DFT results

With HSE06+SOC, we obtain for mobile holes (h⁺) in Al2SiTe (I-42d) a S (900 K, doping 1e+18 cm⁻³) of 668 μV/K, a S (900 K, doping 1e+19 cm⁻³) of 471 μV/K, a S (900 K, doping 1e+20 cm⁻³) of 282 μV/K and a S (900 K, doping 1e+21 cm⁻³) of 125 μV/K.

With r²SCAN, we obtain for IrAl2O6 (P42/mnm) a magnetic moment per atom of 0.00 Bohr magnetons per atom.

Calculations on mobile electrons in CdCu2GeSe4 (Pc) with r2SCAN+SOC (remark: The undoped crystal's own electrons and holes change the coefficient by 10 μV/K or more up to 10¹⁸ per cm³ at 600 K and up to 10¹⁹ at 900 K, and the second set's often at heavier doping and lower temperature too. Those values hang on the gap, and on giving electrons and holes the same relaxation time. r2SCAN usually makes a gap too narrow. HSE06 gives these bands a gap of 0.85 eV) yield a S (600 K, doping 1e+18 cm⁻³) of -154 μV/K, a S (600 K, doping 1e+19 cm⁻³) of -105 μV/K and a S (600 K, doping 1e+20 cm⁻³) of -80 μV/K.

Calculations on MgZnTe2 (I-42d) with r2SCAN+rVV10 yield a pressure shift rate of the highest-frequency vibrational mode of 7.7 cm-1/GPa, a mode Grüneisen parameter γ(ω_max) of 1.31, a lowest mode Grüneisen constant from 50 cm-1 upwards of -2.0 and a K of 45 GPa.

With r²SCAN, we obtain for CaIn2F8 (C2/m) an average phonon frequency of the Ca atoms of 229 cm⁻¹, an average phonon frequency of the In atoms of 180 cm⁻¹ and an average phonon frequency of the F atoms of 285 cm⁻¹.

With r2SCAN+SOC, we obtain for SrP3 (C2/m) (remark: The undoped crystal's own electrons and holes change the coefficient by 10 μV/K or more up to 10¹⁹ per cm³ at 300 K, up to 10²⁰ at 600 K and up to 10²⁰ at 900 K, and the second set's often at heavier doping and lower temperature too. Those values hang on the gap, and on giving electrons and holes the same relaxation time. r2SCAN can close a real gap. HSE06 gives these bands a gap of 0.31 eV) a σ3/τ (undoped, 300 K) of 0.34 ×10¹⁸ per Ω m s, a σ3/τ (undoped, 600 K) of 1.2 ×10¹⁸ per Ω m s and a σ3/τ (undoped, 900 K) of 2.7 ×10¹⁸ per Ω m s.

With r2SCAN+U, we obtain for CrScSr3O6 (R-3c) (at T = 300 K) a grain-interior phonon thermal conductivity parallel to a at 100 nm grain size of 3.8 W m⁻¹ K⁻¹, a phonon thermal conductivity in the b direction inside one 100 nm grain of 3.8 W m⁻¹ K⁻¹ and a grain-interior phonon thermal conductivity parallel to c at 100 nm grain size of 11 W m⁻¹ K⁻¹.

With r2SCAN+SOC, we obtain for mobile electrons in double perovskite NbScCa2O6 a S (300 K, doping 1e+18 cm⁻³) of -538 μV/K, a S (300 K, doping 1e+19 cm⁻³) of -346 μV/K, a S (300 K, doping 1e+20 cm⁻³) of -199 μV/K and a S (300 K, doping 1e+21 cm⁻³) of -106 μV/K.